Task: estimate the r2SCAN meta-GGA result for Sr<sub>2</sub>Cu<sub>4</sub>Sn<sub>3</sub>Ge in P-4m2.
Answer: interband imaginary permittivity ε″ at 3 eV 9.0 and interband imaginary permittivity ε″ at 5 eV 6.4